Compound	Symmetry	System	Theory	S (n-type, 10²⁰ cm⁻³, 300 K, τ ∝ 1/DOS) [μV/K]	Seebeck coefficient at 300 K and a hole concentration of 10²⁰ cm⁻³ (scattering rate proportional to the DOS) [μV/K]
rubidium silver phosphide Rb13Ag2P5	P63/mmc	temperature: 300, doping: 20	scattering in proportion to the density of states in r²SCAN with spin-orbit coupling	-16	197